Simulation summary

Q: What does HSE give for the In-H pair (In_Hf–H_i) in monoclinic HfO2 (space group P21/c) (charge -1, spin 1/2, about C1 symmetry, nucleus: Hf with 7 O at 2.10 to 2.24 Å and 1 H at 2.38 Å, with the most spin) (remark: hardly checked against measurements for such a metal; this charge is never the stable one; the orbital term is left out, and may be large; the isotropic part lacks core polarization)?
A: The A_iso(¹⁷⁷Hf) is -15.2 MHz and the axial part (A∥ − A_iso)/2 of the ¹⁷⁷Hf hyperfine tensor is 7.36 MHz.